Computed values

With PBEsol+SOC, we obtain for Pt₂B (space group #140) (at the lattice parameters of Co₂B) a D(E) averaged from about 0.4 eV below to about 0.4 eV above EF of 0.324 states/eV per atom.